r2SCAN shifted to the HSE06 gap gives LuO(OH) (lutetium oxyhydroxide) in No. 11 a refractive index at long wavelengths of 1.87, an electronic permittivity of 3.49, a refractive index at 589 nm of 1.89, a birefringence at long wavelengths of 0.045, a birefringence at 589 nm of 0.048 and a Abbe number of 55.
r2SCAN+U gives K$_{2}$Mn(SO$_{4}$)$_{2}$·2H$_{2}$O in No. 2 an electron mass (at 23° from [01−1]) of 0.51 m_e, an electron mass (at 22° from [1−1−1]) of 0.52 m_e and an electron mass (at 12° from [110]) of 0.57 m_e.